SrAgBi in R-3m by DFT-PBEsol -> DOS within ~0.2 eV of EF 0.205 states/eV per atom